| crystal | space group | theory | magnetic moment per atom [μB/atom] |
|---|---|---|---|
| rhombohedral KTl2UBr6 | R3 | r2SCAN+U | 0.30 |